First-principles data

Task: estimate the hybrid DFT (HSE06) result for a (010) slab of SrMn2F6 (#12) (6.1 Å film) (remark: not the ground state).
Answer: average nearest-neighbour interatomic distance 2.091 Å, film thickness measured between the outermost atomic centers 4.920 Å and minimum nearest-neighbour distance 1.930 Å

Q: What does PET-MAD-S 1.6 (machine-learned potential) give for Ra-site Sr (Sr_Ra) in RaHfO3 (#221) (1 in 8)?
A: The substitutional energy is -0.4 eV.